Simulation summary

We ran DFT-r2SCAN on a missing C atom near the Al₂O₃/4H-SiC(0001) interface (4.0 Å into the 4H-SiC from interface 1, the Si face, (0001), of 4H-SiC against Al2O3, at a site bonded to 4 Si, Fermi level at the VBM of 4H-SiC, against graphite) (remark: one site in one model; not checked against measurements) and found that its defect formation energy in charge state +2 is 2.39 eV, its defect formation energy in charge state +1 is 3.48 eV, its defect formation energy in charge state 0 is 4.78 eV, its defect formation energy in charge state -1 is 7.10 eV and its defect formation energy in charge state -2 is 9.48 eV.